Q: What does harmonic transition-state theory on r²SCAN+rVV10//rev-vdW-DF2 give for the reaction RuCp(CO)2* → Ru(CO)2* + (Cp)* on Ru(0001) (remark: the same calculation in rev-vdW-DF2 missed its lab check on barriers; a much lower path may exist; DFT didn't follow the whole path)?
A: The log10 of the rate constant of the forward reaction in s⁻¹ at 200 °C is 0.1, the log10 of the rate constant of the forward reaction in s⁻¹ at 300 °C is 2.5, the log10 of the rate constant of the forward reaction in s⁻¹ at 400 °C is 4.2 and the 300 °C reverse rate constant per site at unit coverages, log10(k/s⁻¹) is 0.4.